DFT results

Crystal, Space group, Case, Functional, Result
(100) MnP-type NiSi surface, -, 5.2 Å film, GGA-PBE, average nearest-neighbor distance ⟨dNN⟩ 2.280 angstrom; film thickness measured between the outermost atomic centers 4.223 angstrom; closest atom–atom distance 2.266 angstrom
(100) Rb2S3 surface, Cmc21, 11.0 Å film, GGA-PBEsol, average nearest-neighbor distance ⟨dNN⟩ 2.545 angstrom; film thickness measured between the outermost atomic centers 10.53 angstrom; closest atom–atom distance 2.064 angstrom
1T-Nb2CS2, P-3m1, "sheet, 1 layer", PBE+D3(BJ), average nearest-neighbor distance ⟨dNN⟩ 2.327 angstrom; thickness between the outermost atoms 5.668 angstrom; lattice constant a 3.242 angstrom
NbRh, -, "(110) film, about 8 Å thick, with Co for the outermost Rh", GGA-PBEsol, average nearest-neighbor distance ⟨dNN⟩ 2.623 angstrom; thickness between the outermost atoms 5.877 angstrom; distance from a substituted site to the nearest host atom in the film 2.578 angstrom
TiTaGe2Si2, F222, "(110) surface, 4.2 Å film", LDA, average nearest-neighbor distance ⟨dNN⟩ 2.505 angstrom; film thickness measured between the outermost atomic centers 3.096 angstrom; closest atom–atom distance 2.467 angstrom
(010) CLi surface, Immm, 12.1 Å film, GGA-PBEsol, average nearest-neighbor distance ⟨dNN⟩ 1.721 angstrom; film thickness measured between the outermost atomic centers 10.71 angstrom; closest atom–atom distance 1.256 angstrom
In, -, "(111) slab, about 10 Å thick, with Mg for the outermost In", GGA-PBE, average nearest-neighbor distance ⟨dNN⟩ 3.117 angstrom; thickness between the outermost atoms 7.639 angstrom; distance from a substituted site to the nearest host atom in the film 3.090 angstrom
(10-10) Co2NiSi6 surface, P-3m1, 6.6 Å film, GGA-PBE, average nearest-neighbor distance ⟨dNN⟩ 2.292 angstrom; film thickness measured between the outermost atomic centers 5.380 angstrom; closest atom–atom distance 2.272 angstrom
AlTaO4, C2/m, "(100) surface, 11.6 Å film", GGA-PBEsol, average nearest-neighbor distance ⟨dNN⟩ 1.865 angstrom; film thickness measured between the outermost atomic centers 10.21 angstrom; closest atom–atom distance 1.801 angstrom
Sc2TaNbO8, Immm, "(001) surface, 10.3 Å film", GGA-PBEsol, average nearest-neighbor distance ⟨dNN⟩ 1.969 angstrom; film thickness measured between the outermost atomic centers 9.377 angstrom; closest atom–atom distance 1.851 angstrom
(100) GeNiPdSi surface, Pmn21, 3.4 Å film, GGA-PBEsol, average nearest-neighbor distance ⟨dNN⟩ 2.243 angstrom; film thickness measured between the outermost atomic centers 2.232 angstrom; closest atom–atom distance 2.166 angstrom
PdNi, C2/m, "(100) surface, 12.8 Å film", GGA-PBEsol, average nearest-neighbor distance ⟨dNN⟩ 2.503 angstrom; film thickness measured between the outermost atomic centers 10.80 angstrom; closest atom–atom distance 2.427 angstrom